DFT results

DFT (r2SCAN) predicts that Ba2Sr3Ca6 (Immm) has an E_f of 0.06 eV atom⁻¹.